Simulation summary

| compound | case | theory | remark | result |
|---|---|---|---|---|
| MoH(O)2Br + AlH3 → MoH2(O)2 + AlH2Br (gas-phase ligand exchange) | - | ωB97M-V//ωB97X-D3(BJ) | - | transmission coefficient κ (Eckart tunneling, highest TS, 100 °C) 1; transmission coefficient κ (Eckart tunneling, highest TS, 200 °C) 1; transmission coefficient κ (Eckart tunneling, highest TS, 300 °C) 1; transmission coefficient κ (Eckart tunneling, highest TS, 400 °C) 1 |
| protolytic elimination of HBr from W(OH)2Br3 + H2O to form W(OH)3Br2 in the gas phase | - | ωB97M-V//ωB97X-D3(BJ) | - | transmission coefficient κ (Eckart tunneling, highest TS, 100 °C) 1.3; transmission coefficient κ (Eckart tunneling, highest TS, 200 °C) 1.2; transmission coefficient κ (Eckart tunneling, highest TS, 300 °C) 1.1; transmission coefficient κ (Eckart tunneling, highest TS, 400 °C) 1.1 |
| gas-phase ligand exchange MoH2(EtCp)2 + Al(CH3)3 → MoH(EtCp)2(CH3) + AlH(CH3)2 | - | ωB97M-V//ωB97X-D3(BJ) | - | transmission coefficient κ (Eckart tunneling, highest TS, 100 °C) 1.2; transmission coefficient κ (Eckart tunneling, highest TS, 200 °C) 1.1; transmission coefficient κ (Eckart tunneling, highest TS, 300 °C) 1.1; transmission coefficient κ (Eckart tunneling, highest TS, 400 °C) 1 |
| vapor-phase conversion of Ti(CH3)Cl3 to Ti(N(CH3)2)(CH3)Cl2 by protonolysis with HN(CH3)2 (byproduct HCl) | - | ωB97M-V//ωB97X-D3(BJ) | - | transmission coefficient κ (Eckart tunneling, highest TS, 100 °C) 1.2; transmission coefficient κ (Eckart tunneling, highest TS, 200 °C) 1.1; transmission coefficient κ (Eckart tunneling, highest TS, 300 °C) 1.1; transmission coefficient κ (Eckart tunneling, highest TS, 400 °C) 1.1 |
| WOF4 + SiH2Cl2 → WH(O)F3 + SiHCl2F (gas-phase ligand exchange) | - | ωB97M-V//ωB97X-D3(BJ) (ωB97X-V for some structures) | - | transmission coefficient κ (Eckart tunneling, highest TS, 100 °C) 1; transmission coefficient κ (Eckart tunneling, highest TS, 200 °C) 1; transmission coefficient κ (Eckart tunneling, highest TS, 300 °C) 1; transmission coefficient κ (Eckart tunneling, highest TS, 400 °C) 1 |
| gas-phase protolysis Pt(CH3)CpF2 + HF → PtCpF3 + CH4 | - | ωB97M-V//ωB97X-D3(BJ) | - | transmission coefficient κ (Eckart tunneling, highest TS, 100 °C) 1; transmission coefficient κ (Eckart tunneling, highest TS, 200 °C) 1; transmission coefficient κ (Eckart tunneling, highest TS, 300 °C) 1; transmission coefficient κ (Eckart tunneling, highest TS, 400 °C) 1 |
| protolytic elimination of HCl from SiCl3NH2 + NH3 to form SiCl2(NH2)2 in the gas phase | - | ωB97M-V//ωB97X-D3(BJ) | - | transmission coefficient κ (Eckart tunneling, highest TS, 100 °C) 1; transmission coefficient κ (Eckart tunneling, highest TS, 200 °C) 1; transmission coefficient κ (Eckart tunneling, highest TS, 300 °C) 1; transmission coefficient κ (Eckart tunneling, highest TS, 400 °C) 1 |
| gas-phase ligand exchange NiH(tmeda)Cl + BH3 → NiH2(tmeda) + BH2Cl | tmeda: tetramethylethylenediamine | ωB97M-V//ωB97X-D3(BJ) | - | Eckart tunnelling correction κ (triplet path, highest transition state, 100 °C) 1; Eckart tunnelling correction κ (triplet path, highest transition state, 200 °C) 1; Eckart tunnelling correction κ (triplet path, highest transition state, 300 °C) 1; Eckart tunnelling correction κ (triplet path, highest transition state, 400 °C) 1 |
| addition channel of the gas-phase RuOF4 + H2S reaction leading to Ru(OH)(SH)F4 | - | ωB97M-V//ωB97X-D3(BJ) | spin-contaminated | Eckart tunnelling correction κ (triplet path, highest transition state, 100 °C) 11; Eckart tunnelling correction κ (triplet path, highest transition state, 200 °C) 3.6; Eckart tunnelling correction κ (triplet path, highest transition state, 300 °C) 2.3; Eckart tunnelling correction κ (triplet path, highest transition state, 400 °C) 1.8 |
| vapor-phase conversion of WCl6 to W(CH3C(O)O)Cl5 by protonolysis with CH3C(O)OH (byproduct HCl) | - | ωB97M-V//ωB97X-D3(BJ) | - | transmission coefficient κ (Eckart tunneling, highest TS, 100 °C) 1; transmission coefficient κ (Eckart tunneling, highest TS, 200 °C) 1; transmission coefficient κ (Eckart tunneling, highest TS, 300 °C) 1; transmission coefficient κ (Eckart tunneling, highest TS, 400 °C) 1 |
| protolytic elimination of H2 from SiHCl2NH2 + NH3 to form SiCl2(NH2)2 in the gas phase | - | ωB97M-V//ωB97X-D3(BJ) | - | transmission coefficient κ (Eckart tunneling, highest TS, 100 °C) 6.6; transmission coefficient κ (Eckart tunneling, highest TS, 200 °C) 2.8; transmission coefficient κ (Eckart tunneling, highest TS, 300 °C) 1.9; transmission coefficient κ (Eckart tunneling, highest TS, 400 °C) 1.6 |
| protolytic elimination of HF from WH2(O)F2 + H2 to form WH3(O)F in the gas phase | - | ωB97M-V//ωB97X-D3(BJ) (ωB97X-V for some structures) | - | transmission coefficient κ (Eckart tunneling, highest TS, 100 °C) 1.5; transmission coefficient κ (Eckart tunneling, highest TS, 200 °C) 1.3; transmission coefficient κ (Eckart tunneling, highest TS, 300 °C) 1.2; transmission coefficient κ (Eckart tunneling, highest TS, 400 °C) 1.1 |
| gas-phase protolysis Pt(MeCp)(CH3)2Cl + HCl → Pt(MeCp)(CH3)Cl2 + CH4 | - | ωB97M-V//ωB97X-D3(BJ) | - | transmission coefficient κ (Eckart tunneling, highest TS, 100 °C) 1.2; transmission coefficient κ (Eckart tunneling, highest TS, 200 °C) 1.1; transmission coefficient κ (Eckart tunneling, highest TS, 300 °C) 1.1; transmission coefficient κ (Eckart tunneling, highest TS, 400 °C) 1.1 |
| protolytic elimination of HCl from PtCl2(CO)2 + H2O2 to form Pt(OOH)Cl(CO)2 in the gas phase | - | ωB97M-V//ωB97X-D3(BJ) | - | transmission coefficient κ (Eckart tunneling, highest TS, 100 °C) 1; transmission coefficient κ (Eckart tunneling, highest TS, 200 °C) 1; transmission coefficient κ (Eckart tunneling, highest TS, 300 °C) 1; transmission coefficient κ (Eckart tunneling, highest TS, 400 °C) 1 |
| gas-phase reaction of the rhodium amidinate complex Rh(Me-amd)(CO)2 with atomic chlorine to form Rh(CH3NC(CH3)NCH2)(CO)2 and HCl | Me-amd: N,N'-dimethylacetamidinate | ωB97M-V//ωB97X-D3(BJ) | - | transmission coefficient κ (Eckart tunneling, highest TS, 100 °C) 1; transmission coefficient κ (Eckart tunneling, highest TS, 200 °C) 1; transmission coefficient κ (Eckart tunneling, highest TS, 300 °C) 1; transmission coefficient κ (Eckart tunneling, highest TS, 400 °C) 1 |
| protolytic elimination of HCl from W(OH)3Cl2 + H2O to form W(OH)4Cl in the gas phase | - | ωB97M-V//ωB97X-D3(BJ) | a structure keeps a stray imaginary mode | transmission coefficient κ (Eckart tunneling, highest TS, 100 °C) 1.3; transmission coefficient κ (Eckart tunneling, highest TS, 200 °C) 1.2; transmission coefficient κ (Eckart tunneling, highest TS, 300 °C) 1.1; transmission coefficient κ (Eckart tunneling, highest TS, 400 °C) 1.1 |
| gas-phase protolysis SiH(N(CH3)2)3 + CH3OH → Si(N(CH3)2)3(OCH3) + H2 | - | ωB97M-V//ωB97X-D3(BJ) | - | transmission coefficient κ (Eckart tunneling, highest TS, 100 °C) 1.7; transmission coefficient κ (Eckart tunneling, highest TS, 200 °C) 1.4; transmission coefficient κ (Eckart tunneling, highest TS, 300 °C) 1.3; transmission coefficient κ (Eckart tunneling, highest TS, 400 °C) 1.2 |
| MoOF4 + Al(C2H5)3 → MoO(C2H5)F3 + Al(C2H5)2F (gas-phase ligand exchange) | - | ωB97M-V//ωB97X-D3(BJ) | - | transmission coefficient κ (Eckart tunneling, highest TS, 100 °C) 1; transmission coefficient κ (Eckart tunneling, highest TS, 200 °C) 1; transmission coefficient κ (Eckart tunneling, highest TS, 300 °C) 1; transmission coefficient κ (Eckart tunneling, highest TS, 400 °C) 1 |
| protolytic elimination of H2 from SiHCl2I + HI to form SiCl2I2 in the gas phase | - | ωB97M-V//ωB97X-D3(BJ) | - | transmission coefficient κ (Eckart tunneling, highest TS, 100 °C) 1.7; transmission coefficient κ (Eckart tunneling, highest TS, 200 °C) 1.4; transmission coefficient κ (Eckart tunneling, highest TS, 300 °C) 1.2; transmission coefficient κ (Eckart tunneling, highest TS, 400 °C) 1.2 |
| protolytic elimination of HBr from WBr5 + H2O2 to form W(OOH)Br4 in the gas phase | - | ωB97M-V//ωB97X-D3(BJ) | - | transmission coefficient κ (Eckart tunneling, highest TS, 100 °C) 1.5; transmission coefficient κ (Eckart tunneling, highest TS, 200 °C) 1.3; transmission coefficient κ (Eckart tunneling, highest TS, 300 °C) 1.2; transmission coefficient κ (Eckart tunneling, highest TS, 400 °C) 1.1 |
| gas-phase reaction W((CH3)3CN)2(N(CH3)2)2 + NH3 ⟶ W((CH3)3CNH)((CH3)3CN)(N(CH3)2)2(NH2), an addition | - | ωB97M-V//ωB97X-D3(BJ) | - | transmission coefficient κ (Eckart tunneling, highest TS, 100 °C) 6.3; transmission coefficient κ (Eckart tunneling, highest TS, 200 °C) 2.8; transmission coefficient κ (Eckart tunneling, highest TS, 300 °C) 2; transmission coefficient κ (Eckart tunneling, highest TS, 400 °C) 1.6 |
| gas-phase chlorination of tungstenocene dihydride by SiCl4 to Cp2W(H)Cl, with SiHCl3 as coproduct | - | ωB97M-V//ωB97X-D3(BJ) | - | transmission coefficient κ (Eckart tunneling, highest TS, 100 °C) 1; transmission coefficient κ (Eckart tunneling, highest TS, 200 °C) 1; transmission coefficient κ (Eckart tunneling, highest TS, 300 °C) 1; transmission coefficient κ (Eckart tunneling, highest TS, 400 °C) 1 |
| protolytic elimination of HBr from MoBr4 + CH3OH to form Mo(CH3O)Br3 in the gas phase | - | ωB97M-V//ωB97X-D3(BJ) | - | transmission coefficient κ (Eckart tunneling, highest TS, 100 °C) 1; transmission coefficient κ (Eckart tunneling, highest TS, 200 °C) 1; transmission coefficient κ (Eckart tunneling, highest TS, 300 °C) 1; transmission coefficient κ (Eckart tunneling, highest TS, 400 °C) 1 |
| Pt(CH3)F5 + Al(CH3)3 → Pt(CH3)2F4 + Al(CH3)2F (gas-phase ligand exchange) | - | ωB97M-V//ωB97X-D3(BJ) | - | Eckart tunnelling correction κ (triplet path, highest transition state, 100 °C) 1; Eckart tunnelling correction κ (triplet path, highest transition state, 200 °C) 1; Eckart tunnelling correction κ (triplet path, highest transition state, 300 °C) 1; Eckart tunnelling correction κ (triplet path, highest transition state, 400 °C) 1 |
| gas-phase reaction VOCl3 + CH3CH(CH3)OH → VO(CH3CH(CH3)O)Cl2 + HCl | - | ωB97M-V//ωB97X-D3(BJ) | - | transmission coefficient κ (Eckart tunneling, highest TS, 100 °C) 1.5; transmission coefficient κ (Eckart tunneling, highest TS, 200 °C) 1.3; transmission coefficient κ (Eckart tunneling, highest TS, 300 °C) 1.2; transmission coefficient κ (Eckart tunneling, highest TS, 400 °C) 1.1 |
| the gas-phase oxidative addition Pt(CH3)2(CO) + CH3CH2I → Pt(C2H5)(CH3)2I(CO) | - | ωB97M-V//ωB97X-D3(BJ) | - | transmission coefficient κ (Eckart tunneling, highest TS, 100 °C) 1.1; transmission coefficient κ (Eckart tunneling, highest TS, 200 °C) 1; transmission coefficient κ (Eckart tunneling, highest TS, 300 °C) 1; transmission coefficient κ (Eckart tunneling, highest TS, 400 °C) 1 |
| gas-phase reaction Ir(acac)(CO)2 + HBr → IrBr(CO)2 + acacH | Hacac: acetylacetone (enol), acac: acetylacetonate | ωB97M-V//ωB97X-D3(BJ) | - | transmission coefficient κ (Eckart tunneling, highest TS, 100 °C) 1; transmission coefficient κ (Eckart tunneling, highest TS, 200 °C) 1; transmission coefficient κ (Eckart tunneling, highest TS, 300 °C) 1; transmission coefficient κ (Eckart tunneling, highest TS, 400 °C) 1 |
| addition channel of the gas-phase OsO4 + CH3OH reaction leading to OsO3(CH3O)(OH) | - | ωB97M-V//ωB97X-D3(BJ) | - | transmission coefficient κ (Eckart tunneling, highest TS, 100 °C) 2.5; transmission coefficient κ (Eckart tunneling, highest TS, 200 °C) 1.8; transmission coefficient κ (Eckart tunneling, highest TS, 300 °C) 1.5; transmission coefficient κ (Eckart tunneling, highest TS, 400 °C) 1.3 |
| the gas-phase oxidative addition Ir(Me-amd)(CO)2 + Si2H6 → Ir(Me-amd)(SiH3)2(CO)2 | Me-amd: N,N'-dimethylacetamidinate | ωB97M-V//ωB97X-D3(BJ) | - | transmission coefficient κ (Eckart tunneling, highest TS, 100 °C) 1; transmission coefficient κ (Eckart tunneling, highest TS, 200 °C) 1; transmission coefficient κ (Eckart tunneling, highest TS, 300 °C) 1; transmission coefficient κ (Eckart tunneling, highest TS, 400 °C) 1 |
| the gas-phase ligand exchange Mo(CH3)3Cl2 + Al(CH3)3 → Mo(CH3)4Cl + Al(CH3)2Cl | - | ωB97M-V//ωB97X-D3(BJ) | - | transmission coefficient κ (Eckart tunneling, highest TS, 100 °C) 1; transmission coefficient κ (Eckart tunneling, highest TS, 200 °C) 1; transmission coefficient κ (Eckart tunneling, highest TS, 300 °C) 1; transmission coefficient κ (Eckart tunneling, highest TS, 400 °C) 1 |
| the gas-phase ligand exchange Cu(P(CH3)3)(acac) + BH3 → CuH(P(CH3)3) + BH2OC(CH3)(CHC(CH3)(O)) | acac: acetylacetonate | ωB97M-V//ωB97X-D3(BJ) | - | transmission coefficient κ (Eckart tunneling, highest TS, 100 °C) 1; transmission coefficient κ (Eckart tunneling, highest TS, 200 °C) 1; transmission coefficient κ (Eckart tunneling, highest TS, 300 °C) 1; transmission coefficient κ (Eckart tunneling, highest TS, 400 °C) 1 |
| gas-phase protolysis SiH3N(CH3)2 + CH3CH(CH3)OH → SiH2(N(CH3)2)(OCH(CH3)2) + H2 | - | ωB97M-V//ωB97X-D3(BJ) | - | transmission coefficient κ (Eckart tunneling, highest TS, 100 °C) 3.2; transmission coefficient κ (Eckart tunneling, highest TS, 200 °C) 1.9; transmission coefficient κ (Eckart tunneling, highest TS, 300 °C) 1.5; transmission coefficient κ (Eckart tunneling, highest TS, 400 °C) 1.4 |